According to optB88-vdW//r²SCAN+rVV10, the reaction [C4H9S]* + Hf(NO3)4 → NO3* + [C4H9S]Hf(NO3)3 at a full inhibitor layer of butanethiol (bound by BuSH → C4H9S* + ½ H2; 5.7 per nm²), less one molecule per cell, on bare Ru(0001) (1.57 nm² cell) (remark: not checked against measurements) has a reaction energy (from the separated reactants to the separated products) of 1.83 eV.